transition state of the gas-phase reaction Si(CH3)3(NHSi(CH3)3) + SiH(OSiH3)3 → SiH(CH3)3 + Si(CH3)3(NHSi(OSiH3)3), singlet path; second reactant: a molecular model of a hydride; surface modeled: silica by ωB97X-D3(BJ) -> length of the breaking Si–N bond 2.04 angstrom, Mayer bond order for the Si-N bond being cleaved 0.58, length of the breaking Si–H bond 1.93 angstrom, Mayer bond order for the Si-H bond being cleaved 0.25, distance between the Si and H atoms of the bond being made 1.64 angstrom, Mayer bond order of the forming Si-H bond 0.60
second intermediate in the aqueous cleavage of the Si-N bond of Si(NH2)3-NHCH3 (a cluster model of SiCN) by water (helped by H3PO4), 3 further explicit waters, etchant at 1 mol/L, associative path; at this point: adduct by B3LYP-D4/C-PCM -> Si–N_LG distance (LG: leaving group) 1.990 angstrom, Si–O bond distance (new bond) 1.656 angstrom, angle between the newly formed bond and the leaving-group bond 93 °